formula; symmetry; method; average potential for lithium uptake down to 0.05 V [V]; gravimetric Li capacity (0.05 V lower cut-off) [mAh/g]; volume expansion on discharge to 0.05 V vs. Li metal [%]
monoclinic Ta2NbO8; P2; DFT-r2SCAN; 0.99; 736; 68
tetragonal Sc5Zr2S8; I4/mmm; r2SCAN+rVV10; 0.25; 646; 92
orthorhombic Nb3S4; Pnnm; r2SCAN+rVV10; 1.12; 527; 92
orthorhombic TaO2; Immm; r2SCAN+rVV10; 0.80; 503; 68
rhombohedral Zr3TaS8; R-3m; r2SCAN+rVV10; 1.03; 603; 70